When monolayer SnSe2 on a polar monolayer of α-In2Se3-type Ga2Se3 (1×1 on 1×1 cells, the polar layer strained to fit, as the polar layer's dipole switches from away from SnSe2 to toward it) is calculated with rev-vdW-DF2 with spin-orbit coupling (remark: not checked against measurements; rough, as the gap is nearly or fully closed), the change in the conduction band offset (SnSe2's edge minus the polar layer's) is -1.120 eV and the change in the mean electrostatic potential at SnSe2's atoms relative to the polar layer's is 0.795 V.